Calculated properties

Crystal	Symmetry	System	Theory	Remark	Result
Si<sub>2</sub>C	Cm, monoclinic	N incorporated on the C sublattice (NC) (site 1 of 4), site fraction 1/12	HISS	-	density of electronic states g(E) within roughly 0.4 eV on either side of the Fermi level 0.107 states/eV per atom
HfNi6Sn	P4/mmm	Bi substituting for Sn, 1 in 4	AM05	doubtful: the average over energy may be far from the value at the Fermi level itself, and can even change the other way	density of electronic states g(E) within roughly 0.4 eV on either side of the Fermi level 0.468 states/eV per atom
Mg<sub>8</sub>YZn<sub>4</sub>	I4/mmm, tetragonal	Cd incorporated on the Mg sublattice (CdMg) (14-fold site), site fraction 1/32	LDA	-	density of electronic states g(E) within roughly 0.4 eV on either side of the Fermi level 0.327 states/eV per atom
CaLaAgSi3	Fmmm	neutral Si interstitial, 24-atom cell	r²SCAN+SOC	-	density of electronic states g(E) within roughly 0.4 eV on either side of the Fermi level 0.369 states/eV per atom
Nb<sub>3</sub>Co<sub>2</sub>Cu	P4/mmm, tetragonal	-	HSE12s	-	density of electronic states g(E) within roughly 0.4 eV on either side of the Fermi level 0.818 states/eV per atom
Ca3Au4	R-3	Ag substituting for Au (site 1 of 3), 1 in 16	HISS	-	density of electronic states g(E) within roughly 0.4 eV on either side of the Fermi level 0.339 states/eV per atom
Sc<sub>3</sub>Au<sub>2</sub>CuZn<sub>3</sub>	P31m, trigonal	neutral Sc-on-Au antisite defect (ScAu), 27-atom simulation cell	BEEF-vdW	-	density of electronic states g(E) within roughly 0.4 eV on either side of the Fermi level 0.730 states/eV per atom
delta′-Ti<sub>2</sub>N	-	Nb incorporated on the Ti sublattice (NbTi), x_Nb = 12.5%	HSE06	-	density of electronic states g(E) within roughly 0.4 eV on either side of the Fermi level 0.359 states/eV per atom
ordered Y<sub>2</sub>PTe<sub>0.75</sub>Se<sub>0.25</sub>	Imm2, orthorhombic	-	PBEsol	-	density of electronic states g(E) within roughly 0.4 eV on either side of the Fermi level 0.378 states/eV per atom; energy relative to the composition-weighted average of Y<sub>2</sub>PTe and Y<sub>2</sub>PSe in their P63/mmc forms 6.282 meV/atom
Sn5Ge7	P3	-	OFR2	-	density of electronic states g(E) within roughly 0.4 eV on either side of the Fermi level 0.098 states/eV per atom
Ti<sub>2</sub>Ag	I4/mmm, tetragonal	Fe incorporated on the Ti sublattice (FeTi), site fraction 1/18	PBEsol	-	density of electronic states g(E) within roughly 0.4 eV on either side of the Fermi level 0.876 states/eV per atom; spin polarisation near the Fermi level -1.28 %; total spin moment m<sub>s</sub> of the cell 3.167 μ_B; maximum atom-resolved spin moment 2.383 μ_B
Co<sub>2</sub>AlSi<sub>2</sub>	P-3m1, trigonal	Mo incorporated on the Co sublattice (MoCo), x_Mo = 5.56%	PBEsol	-	density of electronic states g(E) within roughly 0.4 eV on either side of the Fermi level 0.399 states/eV per atom
ZrTaCo<sub>4</sub>	F-43m, cubic	-	r2SCAN	-	density of electronic states g(E) within roughly 0.4 eV on either side of the Fermi level 1.047 states/eV per atom; spin polarisation near the Fermi level 4.69 %; maximum atom-resolved spin moment 1.433 μ_B
A15 Nb3Ge	Pm-3n	Ta substituting for Nb, 1 in 24	r2SCAN	-	density of electronic states g(E) within roughly 0.4 eV on either side of the Fermi level 1.033 states/eV per atom
ordered Zr<sub>0.5</sub>Ti<sub>1.5</sub>C	P-3m1, trigonal	N incorporated on the C sublattice (NC) (next to 6 Ti), site fraction 1/12	r2SCAN	-	density of electronic states g(E) within roughly 0.4 eV on either side of the Fermi level 0.773 states/eV per atom
Nb<sub>3</sub>W<sub>4</sub>	R3, rhombohedral	-	HSE06	-	density of electronic states g(E) within roughly 0.4 eV on either side of the Fermi level 0.527 states/eV per atom